DFT results

| crystal | case | theory | remark | initial-state chemical shift of the aluminum 2p binding energy for one atom 2.3 Å from the centre of the defect, referenced to the perfect lattice [eV] | initial-state chemical shift of the aluminum 2p binding energy for one atom 2.5 Å from the centre of the defect, referenced to the perfect lattice [eV] | initial-state chemical shift of the aluminum 2p binding energy for one atom 2.7 Å from the centre of the defect, referenced to the perfect lattice [eV] | initial-state chemical shift of the aluminum 2p binding energy for one atom 3.5 Å from the centre of the defect, referenced to the perfect lattice [eV] | initial-state chemical shift of the aluminum 2p binding energy for one atom 3.9 Å from the centre of the defect, referenced to the perfect lattice [eV] | initial-state chemical shift of the aluminum 2p binding energy for one atom 5.3 Å from the centre of the defect, referenced to the perfect lattice [eV] |
|---|---|---|---|---|---|---|---|---|---|
| wurtzite AlN | Sc_Al-C_N, in the q = +3 charge state | DFT (r2SCAN) | such values missed their lab check, which had only other elements; an unsure alignment | 1.14 | 1.72 | 2.02 | 1.74 | 1.62 | 1.75 |